Simulation summary

When RbKSb2S4 (space group C2) (-0.8% biaxial strain in the (001) plane) is calculated with r2SCAN+SOC, the energy relative to the unstrained cell is 0.423 meV/atom and the mean in-plane stress, positive in tension is -0.273 GPa.